r²SCAN+rVV10 run on SiMe4 adsorbed on bare AlN(10-10), adsorbed without dissociation, 1.08/nm² (remark: not checked against measurements; at best metastable, as a reacted form is lower in r2SCAN+rVV10) finished: adsorbate binding energy Eb (more negative = stronger binding) = -0.98 eV
rev-vdW-DF2 run on CH3CH2CH2CH3 adsorbed on Si-terminated tetragonal WSi2(112) (remark: this method missed its lab check) finished: adsorption energy ΔE_ads (exothermic negative) = -0.40 eV, energy of formation from CH4(g) and H2(g) = 1.56 eV
RPA@PBEsol//r²SCAN+rVV10 run on α-cristobalite SiO2(101) (4.9 single silanols per nm²) with adsorbed HBr, adsorbed without dissociation, 0.61/nm² (remark: not checked against measurements) finished: adsorbate binding energy Eb (more negative = stronger binding) = -0.20 eV
r²SCAN+rVV10//rev-vdW-DF2 run on H2 adsorbed on Rh(111) precovered with 1.3 (Cp) per nm², 1.57 nm² cell (remark: the same calculation in rev-vdW-DF2 missed its lab check on clean surfaces; it may split as it lands; the slab's lower magnetic state isn't used) finished: adsorption energy ΔE_ads (exothermic negative) = -0.59 eV